DFT results

trigonal Mg6Rh2Pd (space group P-3m1, trigonal), (10-10) slab, 7.8 Å thick film by MS-B86bl (remark: doubtful: it includes the strain energy of another functional's geometry) → surface energy σ 1.36 J/m2
orthorhombic TiGe3O8 (space group Pmmm, orthorhombic), Al-on-Ti substitution (Al_Ti), substitution level 1/4 by HSE06 → calculated width of the largest electronic gap close to E_F 3.310 eV, calculated HOMO-LUMO energy gap ΔE_HL 0.000 eV